short-circuited Rh(111)/Hf₀.₅Zr₀.₅O₂(111)/Rh(111) capacitor with the film in the ferroelectric Pca2_1 phase, 6 cation planes thick, ordered alloy, fcc Rh strained to fit the film, abrupt single-domain model, polarization counted from cubic fluorite, with 1/2 O added for each outermost cation at its top interface, polarized away from the top interface; PBEsol with a finer k-mesh on r2SCAN+rVV10 geometries (remark: not checked against measurements; includes any change in the interface's reconstruction); energy relative to the stoichiometric interface (O₂ reference at 0 K, uncorrected) -1.74 eV per O added